crystal  case  functional  remark  ¹⁷O quadrupole coupling constant (C_Q) [MHz]
underdense amorphous InGaZnO4 of density 5.24 g/cm³  O atom (bonded to 3 In at 2.02 to 2.10 Å), defect-free, quenched sample 4  r2SCAN with semicore states  such values missed their lab check; a learned potential made the glass  4.71